Computed values

- CuNi2(PO4)2 in P21/c, T/K = 300: r2SCAN+U phonon thermal conductivity in the a direction inside one 100 nm grain 5.9 W m-1 K-1, κL along b in a single 100 nm grain 5.3 W m-1 K-1, lattice thermal conductivity along the c axis within a single 100 nm grain 5.6 W m-1 K-1
- AlVW2O8 in P2/c, T/K = 300: r2SCAN+U phonon frequency below which 50% of the heat is carried for a grain size of 100 nm 90 1/cm, phonon frequency below which 90% of the heat is carried for a grain size of 100 nm 280 1/cm
- Cu4CdZnSn2S8 in P-42m: HSE06 + spin-orbit coupling σaa/τ at zero doping and T = 600 K 9.3e-05 ×10¹⁸ per Ω m s, σaa/τ at zero doping and T = 900 K 0.0067 ×10¹⁸ per Ω m s, ratio of c-axis electrical conductivity to relaxation time at 600 K without doping 9.9e-05 ×10¹⁸ per Ω m s, ratio of c-axis electrical conductivity to relaxation time at 900 K without doping 0.0069 ×10¹⁸ per Ω m s
- NaGdRe4O16·4H2O in P-4n2: r2SCAN gravimetric heat capacity at constant volume (298 K) 0.439 kJ/(kg K)